Calculations on interstitial O near the a-HfO₂/a-InGaZnO₄ interface (interface 1, 0.0 Å deep in a-HfO₂, charge +2 bonded to 2 O, charge -2 bonded to 1 Ga + 1 Hf + 1 Zn) with HSE06 (remark: one site in one model; one charge is only metastable; includes a wider rearrangement of the stack; the defect moves or rebonds away from this site; this method missed its lab check; includes rebonding) yield an optical (vertical) transition level ε_opt(-1→0) with respect to the valence band maximum of amorphous InGaZnO₄ of 0.43 eV, a relaxation energy after the vertical transition from charge -1 to 0 of 2.69 eV and a ΔQ (0/-1) of 7.1 amu^½ Å.